{"compound": "monoclinic PtPdCo₄Ni₂", "space_group": "#6", "method": "HSE12s", "calculated band gap [eV]": 0.00}
{"compound": "tetragonal Ni₂ScP₂", "space_group": "#139", "system": "(100) surface, 3.7 Å slab", "method": "PBEsol+DMFT", "largest lasting moment of a d shell in the paramagnet [μB]": 0.066, "largest instantaneous moment of a d shell [μB]": 0.962, "mass enhancement of the quasiparticles": 1.148}
{"compound": "CsBiSTe", "space_group": "R3m", "method": "r2SCAN", "lattice constant a [Å]": 4.399, "lattice constant c [Å]": 25.63}
{"compound": "Cr3PdN", "space_group": "R-3m", "method": "PBEsol+DMFT", "remark": "not the ground state", "largest lasting moment of a d shell in the paramagnet [μB]": 1.046, "largest instantaneous moment of a d shell [μB]": 2.317}
{"compound": "BaAu2Sn", "space_group": "R-3m", "system": "Cd substituting for Au, 1 in 16", "method": "r2SCAN", "density of states within about 0.4 eV of the Fermi level [states/eV per atom]": 0.406}
{"compound": "tetragonal Al₂NiRu₂Ti", "space_group": "#99", "system": "substitutional hafnium on the titanium site, substituted fraction x = 1/4", "method": "HSE06", "substitution energy [eV]": 0.41}
{"compound": "tetragonal InIr₂Sc", "space_group": "#123", "system": "neutral missing iridium atom, 32-atom cell, chemical potentials of the pure elements", "method": "HSE06", "remark": "doubtful: it includes the strain energy of another functional's geometry", "formation energy [eV]": 1.71}
{"compound": "ZrReS4", "space_group": "C2/m", "method": "rVV10", "formation energy [eV/atom]": -1.02}
{"compound": "rhombohedral MoCs₃O₃F₃", "space_group": "#146", "system": "substitutional chlorine on the oxygen site, substituted fraction x = 1/9", "method": "HSE06", "remark": "doubtful: differences from other cells or methods may come from unequal k-meshes, smearings or other settings", "largest spin moment on one atom [μB]": 0.495}
{"compound": "NbVO5", "space_group": "Pmn21", "method": "PBEsol", "bulk modulus [GPa]": 127}
{"compound": "trigonal MnBaS₂O₈", "space_group": "#150", "system": "neutral lithium at an interstitial site, 36-atom supercell", "method": "BEEF-vdW", "net spin moment of the cell [μB]": 14, "largest spin moment on one atom [μB]": 4.294}
{"compound": "tetragonal Sr₂RaF₆", "space_group": "#139", "method": "PET-MAD-S 1.6+D3(BJ) (machine-learned potential)", "bulk modulus [GPa]": 59}
{"compound": "Ta2WMo", "space_group": "F-43m", "system": "neutral W vacancy, 32-atom cell, from the pure elements", "method": "MS1", "formation energy [eV]": 4.34}
{"compound": "trigonal VZr₂CN₂", "space_group": "#156", "system": "neutral missing nitrogen atom (next to 6 Zr), 24-atom cell, chemical potentials of the pure elements", "method": "vdW-DF-cx", "remark": "doubtful: it includes the strain energy of another functional's geometry", "formation energy [eV]": 4.19}
{"compound": "CsCl-type AuTm", "space_group": "#221", "method": "WC", "density of states within about 0.2 eV of the Fermi level [states/eV per atom]": 4.163, "mean Fermi velocity [10⁵ m/s]": 1.090, "spin polarisation near the Fermi level [%]": -85.08, "largest spin moment on one atom [μB]": 1.355}
{"compound": "monoclinic RhPoAt", "space_group": "#12", "system": "ultrathin sheet, 2-layer-thick film", "method": "HSE06+D3(BJ)", "electron affinity [eV]": 3.91}
{"compound": "cubic Ba₄Sb₃", "space_group": "#220", "system": "substitutional cesium on the barium site, substituted fraction x = 1/16", "method": "MACE-MPA-0 (machine-learned potential)", "substitution energy [eV]": 1.77}
{"compound": "monoclinic VNb₂TaS₁₀", "space_group": "#6", "method": "HSE06+D3", "calculated band gap [eV]": 1.54}
{"compound": "Ni3Fe", "space_group": "P4/nmm", "system": "(100) surface, 3.7 Å film", "method": "BLYP", "work function [eV]": 3.79}
{"compound": "hexagonal Zr₃N₂S", "space_group": "#194", "system": "substitutional bromine on the sulfur site, substituted fraction x = 1/6", "method": "PET-OMAD-S (machine-learned potential)", "substitution energy [eV]": 2.00}
{"compound": "orthorhombic In₆AsSb₅", "space_group": "#38", "method": "vdW-DF-cx", "density of states within about 0.4 eV of the Fermi level [states/eV per atom]": 0.341}
{"compound": "Ti4Fe3Ni", "space_group": "Pmmm", "system": "Ta substituting for Ti (next to 8 Fe), 1 in 16", "method": "LDA", "density of states within about 0.4 eV of the Fermi level [states/eV per atom]": 0.875}
{"compound": "rhombohedral InSbO₃", "space_group": "#160", "method": "PBEsol", "mean electron effective mass [m_e]": 0.44}
{"compound": "rhombohedral Al₇In₆", "space_group": "#166", "system": "substitutional lead on the indium site (16-fold site), substituted fraction x = 1/24", "method": "SG4", "substitution energy [eV]": 0.09}
{"compound": "rhombohedral barium hexafluorotitanate", "space_group": "#166", "system": "(112̄0) surface, 3.7 Å slab", "method": "HSE06", "electron affinity [eV]": 3.39}
{"compound": "monoclinic Ag₄C₄N₄Te₃S", "space_group": "#6", "method": "PET-MAD-S 1.6 (machine-learned potential)", "highest zone-centre vibration of the computed cell [cm⁻¹]": 2156, "energy of mixing from AgCNS and AgCNTe in the Pnnm structure [meV/atom]": 5.678}
{"compound": "monoclinic ordered GaP₀.₅Sb₀.₅", "space_group": "#12", "system": "(010) surface, 5.5 Å slab", "method": "HSE06", "remark": "doubtful: it includes the strain energy of another functional's geometry", "surface energy [J/m2]": 0.61}
{"compound": "hexagonal AuV₄C₂S", "space_group": "#187", "system": "substitutional titanium on the vanadium site (site 2 of 2), substituted fraction x = 1/16", "method": "optPBE-vdW", "remark": "doubtful: it includes the strain energy of another functional's geometry", "substitution energy [eV]": -0.83}
{"compound": "cubic InPd₃", "space_group": "#221", "system": "(311) surface, 7.2 Å slab", "method": "r2SCAN+SOC", "remark": "doubtful: it includes the strain energy of another functional's geometry", "surface energy [J/m2]": 1.48}
{"compound": "monoclinic Sn₃S₂Se₄", "space_group": "#12", "system": "ultrathin sheet, 1-layer", "method": "r2SCAN+D3(BJ)", "cleavage energy [J/m2]": 0.28}
{"compound": "triclinic copper niobate", "space_group": "#2", "system": "substitutional gold on the copper site, substituted fraction x = 1/4", "method": "r2SCAN", "remark": "not the ground state", "substitution energy [eV]": 1.90}
{"compound": "rhombohedral Ga₃Pt₃Mg", "space_group": "#148", "system": "(101̄1) surface, 11.0 Å slab", "method": "r2SCAN+SOC", "work function [eV]": 4.59}